Calculated properties

r2SCAN with HSE06 band edges gives Si on the Be site in ZnBeSi2N4 (space group #82) (remark: further charges may be stable) an ε(+2/0) − E_v of 4.33 eV and an E_c − ε(+2/0) of 0.46 eV. r2SCAN+U gives MnSb2O6(0001) (space group #162) (terminated by a half layer of Mn over 3 O) an occupied surface-state energy referenced to the valence band top of 0.16 eV and an isotropic surface stress f (tensile positive) of -2.1 N/m. r2SCAN gives M'-LuTaO4(010) (space group #13) (terminated by 2 O over Lu) a vertical relaxation of surface oxygen (negative towards the centre of the slab) of -0.01 Å. r2SCAN gives cubic Laves phase GdIr2 a smallest iridium–iridium separation d_min of 2.67 Å and a shortest Gd–Ir distance of 3.14 Å. r2SCAN gives the (012) surface of Ni4GeSi3 (space group P21/m) (ending in GeSi3 over 4 Ni) a specific surface energy of 1.58 J/m^2. r2SCAN+rVV10 predicts that Sr3P4(010) (space group #43) (terminated by SrP over SrP2) has a specific surface energy of 0.73 J/m^2. r2SCAN+U gives a neutral vacant O site in high-pressure (VO)2P2O7 (under oxygen-rich conditions, 8d position at fractional coordinates 0.18, 0.03, 0.25) a formation enthalpy of 2.68 eV. HSE06 gives the (11-20) surface of InAlSb2 (space group R3m) (ending in InAlSb2 over InAlSb2, from the bulk band edges) an electron affinity χ of 3.71 eV.